Computed values

r2SCAN gives an O atom (bonded to 4 Ga; 3.48 Å from the defect) at interstitial H (charge +1; as a hydroxyl; nearest metals Ga at 2.5 Å, Ga at 2.5 Å, Ga at 2.8 Å, Ga at 2.8 Å and In at 3.0 Å) in amorphous indium gallium zinc oxide with an atomic ratio of In:Ga:Zn = 1:4:1 (remark: such values missed their lab check; a learned potential made the glass; the sign means little, as η is near 1) a ¹⁷O quadrupolar coupling constant C_Q of -3.30 MHz and a quadrupolar asymmetry of 0.98. HSE06 on r²SCAN geometries gives an O atom (bonded to 2 In and 1 Ga; 2.68 Å from the defect) at an O vacancy holding one H (charge +1; as H on metal; the missing O was bonded to 1 In and 2 Ga; nearest metals Ga at 1.7 Å, Ga at 2.1 Å, In at 2.5 Å, Ga at 3.0 Å and Zn at 3.6 Å) in amorphous indium gallium zinc oxide with an atomic ratio of In:Ga:Zn = 3:2:1 (remark: such values missed their lab check; a learned potential made the glass) a ¹⁷O quadrupolar coupling constant C_Q of 5.62 MHz. r2SCAN predicts that an O atom (bonded to 2 In, 1 Ga and 1 Zn; 3.90 Å from the defect) at interstitial H (charge -1; as a hydroxyl; nearest metals Zn at 2.5 Å, Zn at 2.5 Å, Ga at 2.6 Å, Ga at 2.6 Å and Ga at 2.9 Å) in amorphous indium gallium zinc oxide with an atomic ratio of In:Ga:Zn = 1:2:1 (remark: such values missed their lab check; a learned potential made the glass; metals trap two of the electrons, and in HSE06 such forms are almost never as stable as charge +1; includes a lasting rearrangement of the glass) has a ¹⁷O quadrupolar coupling constant C_Q of 3.25 MHz and a quadrupolar asymmetry of 0.66. r2SCAN predicts that an O atom (bonded to 1 In and 2 Ga; 2.87 Å from the defect) at interstitial H (charge +1; as a hydroxyl; nearest metals Ga at 2.5 Å, In at 2.6 Å, Ga at 2.6 Å, In at 2.6 Å and Ga at 2.7 Å) in amorphous ternary oxide containing indium and gallium in a mole ratio of 1 to 5 (remark: such values missed their lab check; a learned potential made the glass) has a ¹⁷O quadrupolar coupling constant C_Q of 5.98 MHz and a quadrupolar asymmetry of 0.57. r2SCAN predicts that an O atom (bonded to 1 Ga and 3 Zn; 3.27 Å from the defect) at interstitial H (charge -1; as H on metal; nearest metals Zn at 1.6 Å, Ga at 2.2 Å, Ga at 2.6 Å, Ga at 3.0 Å and Zn at 3.1 Å) in amorphous indium gallium zinc oxide with an atomic ratio of In:Ga:Zn = 1:1:4 (remark: such values missed their lab check; a learned potential made the glass; usually not the lowest form at this charge; includes a lasting rearrangement of the glass) has a ¹⁷O quadrupolar coupling constant C_Q of 4.38 MHz and a quadrupolar asymmetry of 0.31. HSE06 on r²SCAN geometries gives an O atom (bonded to 2 In and 1 Ga; to 3 In and 1 Ga without the defect; 2.19 Å from the defect) at interstitial H (charge -1; as a hydroxyl; nearest metals In at 2.6 Å, In at 2.6 Å, Ga at 2.8 Å, Ga at 2.9 Å and In at 2.9 Å) in amorphous ternary oxide containing indium and gallium in a mole ratio of 2 to 1 (remark: such values missed their lab check; a learned potential made the glass; it may ionize in a larger cell; metals trap two of the electrons, and in HSE06 such forms are almost never as stable as charge +1; includes a lasting rearrangement of the glass) a ¹⁷O quadrupolar coupling constant C_Q of 4.49 MHz. r²SCAN with semicore states gives an O atom (bonded to 2 In, 1 Ga and 1 Zn at 1.87 to 2.21 Å) in amorphous indium gallium zinc oxide with an atomic ratio of In:Ga:Zn = 2:1:3 (undefected host, quenched structure no. 3) (remark: such values missed their lab check; a learned potential made the glass; the sign means little, as η is near 1) a ¹⁷O quadrupolar coupling constant C_Q of 1.71 MHz. r²SCAN with semicore states gives an O atom (bonded to 3 In at 2.10 to 2.23 Å) in amorphous ternary oxide containing indium and zinc in a mole ratio of 5 to 1 (undefected host, quenched structure no. 5) (remark: such values missed their lab check; a learned potential made the glass) a ¹⁷O quadrupolar coupling constant C_Q of 5.11 MHz.